r²SCAN on HSE06 geometries run on zinc-blende AsGa (F-43m), As vacancy neighboring C substituting for As (V_As–C_As), charge +1, spin 1/2, about Cs symmetry, nucleus: As with 4 Ga at 2.45 to 2.48 Å, 2.45 Å from the atom with the most spin, mean of 2 alike (remark: this charge is never the stable one; the isotropic part lacks core polarization; in a test radical the isotropic part was over 25% off the all-electron value) finished: isotropic part of the ⁷⁵As hyperfine interaction = 29.9 MHz, axial hyperfine interaction parameter b for ⁷⁵As (where A∥ = a + 2b) = 9.83 MHz
r²SCAN on HSE06 geometries run on α-GaN, Cd substituting for Ga neighboring As substituting for N (Cd_Ga–As_N), charge 0, spin 1/2, about Cs symmetry, nucleus: As with 3 Ga at 2.27 to 2.28 Å and 1 Cd at 2.47 Å, part of the defect and with the most spin (remark: the isotropic part lacks core polarization; in a test radical the isotropic part was over 25% off the all-electron value) finished: isotropic part of the ⁷⁵As hyperfine interaction = 46.0 MHz, axial hyperfine interaction parameter b for ⁷⁵As (where A∥ = a + 2b) = 183 MHz